Calculated properties

With r²SCAN+SOC, we obtain for V$_{2}$CoNi$_{2}$Si$_{4}$ (P3m1, No. 156) a density of states within about 0.2 eV of the Fermi level of 0.417 states/eV per atom, a largest spin moment on one atom of 0.781 μB and a largest orbital moment on one atom, in size of 0.016 μB. Calculations on AgCu$_{2}$Al$_{4}$ (Cmmm, No. 65) (on the lattice of RhCu2Al4) with DFT-PBEsol yield a density of states within about 0.2 eV of the Fermi level of 0.276 states/eV per atom. With DFT-PBEsol, we obtain for Sr$_{2}$FeWO$_{6}$ (strontium iron tungstate) (Fm$\bar{3}$m, No. 225) (spins ferromagnetic) a density of 7.221 g/cm³ and a mean distance to the nearest neighbour of 2.099 Å. Calculations on C$_{22}$H$_{12}$N$_{2}$O$_{2}$S (P$\bar{1}$, No. 2) (at 2 GPa) with TM (remark: doubtful) yield a mean electron mass of 4.20 electron masses. Calculations on Mo2ReSnS8 (Pm) with BEEF-vdW (remark: doubtful: it includes the strain energy of another functional's geometry) yield an energy relative to the Pmm2 order with 57% unlike pairs of -6.731 meV/atom. With RPA@r²SCAN, we obtain for Ta$_{3}$VC$_{4}$ (Pm$\bar{3}$m, No. 221) an energy of formation of -0.7 eV per atom. With DFT-PBEsol, we obtain for TiNbO$_{4}$ (I$\bar{4}$m2, No. 119) a spin polarisation near the Fermi level of 50.83 % and a largest spin moment on one atom of 0.385 μB. With PBE0, we obtain for CdTe (cadmium telluride) (P6$_{4}$22, No. 181) a theoretical band gap of 1.5 eV. Experiment gives CdTe (cubic, F-43m) a band gap of 1.45 eV.